A missing Sb atom in Sr2ZnSbP in No. 11 was studied in HSE06 hybrid DFT (remark: further charges may be stable), where its transition level above valence band (+2/+1) equals 0.01 eV, its transition level below conduction band (+2/+1) equals 0.98 eV, its transition level above valence band (+1/0) equals 0.96 eV and its transition level below conduction band (+1/0) equals 0.03 eV. the C9H11Cd2NO13 (100) surface in No. 2 (H (out of H2O2) termination above a half layer of H, HO2 (out of H2O2) and 2 O, from the bulk band edges) was studied in r2SCAN+rVV10, where its ionization energy equals 6.85 eV. the BaCo(SeO3)2 (100) surface in No. 62 (SeO2 termination above O) was studied in r2SCAN+U, where its surface energy equals 0.51 J/m2. the M'-type lutetium orthotantalate (10-1) surface (O termination above LuTaO2, from the bulk band edges) was studied in HSE06 hybrid DFT, where its electron affinity equals 2.48 eV. the SnSb2Te4 (10-14) surface in No. 166 (Te termination above Sb) was studied in r2SCAN+rVV10, where its surface energy equals 0.39 J/m2. As on Te's site in InGeTe3 in R-3 (in the growth that favours it most) was studied in r2SCAN+rVV10 with HSE06 band edges, where its formation energy with Fermi level in mid gap equals 0.79 eV. Within r2SCAN meta-GGA, the LaPt5 (10-11) surface in No. 191 (a half layer of Pt termination above Pt and Pt) is found to have a work function of 5.04 eV. Within r2SCAN meta-GGA, the Zn2SnSiP4 (101) surface in No. 82 (Zn termination above P and, on the other side, P termination above Zn) is found to have a mean surface energy of 1.09 J/m² and a mean tensile surface stress averaged over directions of 1.1 N/m. A S-on-Hg antisite defect in ordered Hg0.75Cd0.25S in No. 31 (Wyckoff site 4b, x = 0.25, y = 0.33, z = 0.5, growth conditions minimizing the defect formation energy) was studied in r2SCAN+rVV10 with HSE06 band edges (remark: further charges may be stable), where its formation energy with Fermi level in mid gap equals 1.44 eV. Within r2SCAN meta-GGA, the FeIr3 (111) surface in No. 221 (FeIr3 termination above FeIr3) is found to have a moment within spheres of topmost atoms (Fe) of 3.31 μB. Within r2SCAN meta-GGA, the LaPt3Ga4 (102) surface in No. 123 (Ga termination above PtGa) is found to have a surface energy of 1.08 J/m2. Within r2SCAN with HSE06 band edges, a missing Cu atom in Cu2CdGeTe2S2 in No. 5 (growth conditions most conducive to defect formation) is found to have a formation energy with Fermi level at valence band top (charge 0) of 0.60 eV and a formation energy with Fermi level at valence band top (charge -1) of 0.63 eV. Within HSE06 hybrid DFT, S-site F in Y2OS2 in No. 14 (4e (0.18, 0.63, 0.58)) is found to have a transition level above valence band (+1/0) of 3.48 eV and a transition level below conduction band (+1/0) of 0.10 eV. The Cu-Sc pair (Cu_i–Sc_Hf) in m-hafnium dioxide was studied in HSE06 hybrid DFT, where its binding energy (positive if they attract) (Sc_Hf(-1) + Cu_i(+3) → Sc_Hf–Cu_i(+2)) equals 1.19 eV, its binding energy (positive if they attract) (Sc_Hf(-1) + Cu_i(+2) → Sc_Hf–Cu_i(+1)) equals 0.90 eV, its binding energy (positive if they attract) (Sc_Hf(-1) + Cu_i(+1) → Sc_Hf–Cu_i(0)) equals 0.51 eV and its binding energy (positive if they attract) (Sc_Hf(-1) + Cu_i(-1) → Sc_Hf–Cu_i(-2)) equals 0.12 eV. the BaMg4Zn (001) surface in No. 51 (Ba termination above 2 Mg) was studied in r2SCAN meta-GGA, where its work function equals 2.25 eV. Na on Pr's site in NaPr(SeO4)2 in P-1 (in equilibrium with the phases into which the crystal would decompose) was studied in r2SCAN with HSE06 band edges (remark: further charges may be stable), where its formation energy with Fermi level at valence band top (charge -1) equals 4.31 eV and its formation energy with Fermi level at valence band top (charge -2) equals 6.59 eV. The S-B pair (S_Ge–B_Ge) in germanium (Ge) was studied in r2SCAN meta-GGA, where its binding energy (positive if they attract) (B_Ge(-1) + S_Ge(+2) → B_Ge–S_Ge(+1)) equals 0.36 eV and its binding energy (positive if they attract) (B_Ge(-1) + S_Ge(+1) → B_Ge–S_Ge(0)) equals 0.16 eV. YbSiTe3 in No. 148 was studied in r2SCAN+rVV10, where its states at Fermi level with spin-orbit coupling equals 0.92 per eV per atom. The Sr self-interstitial in tetragonal perovskite strontium hafnium oxide (growth conditions most conducive to defect formation) was studied in r2SCAN with HSE06 band edges (remark: The perfect crystal gains by a distortion that a defect or a carrier set off in another calculation, so it is probably unstable at 0 K, and these numbers are for the undistorted form), where its formation energy with Fermi level at valence band top (charge +2) equals -2.69 eV. A neutral missing O atom in CaLaFeVO6 in No. 7 (Wyckoff 2a, (x, y, z) = (0.06, 0.03, 0.29), O-rich chemical potentials) was studied in r2SCAN+U, where its change of net moment equals 0.0 μB. the Ba3Hf2O7 (112) surface in No. 139 (Ba (out of BaO) termination above O (out of BaO) and 2 O, from the bulk band edges) was studied in r2SCAN meta-GGA, where its electron affinity equals 0.07 eV. the ScVPt2Sn2 (001) surface in No. 31 (a half layer of Pt termination above Pt, from the bulk band edges) was studied in r2SCAN meta-GGA, where its electron affinity equals 4.04 eV. the α-iron tetraphosphide (010) surface in No. 14 (2 P termination above Fe, 2 P, 2 P, Fe, 2 P, 2 P and Fe, from the bulk band edges) was studied in HSE06 hybrid DFT, where its electron affinity equals 3.62 eV. the B2 GdCd (111) surface (a half layer of Cd termination above Gd) was studied in r2SCAN meta-GGA, where its moment within spheres of topmost atoms (Gd) equals 7.43 μB.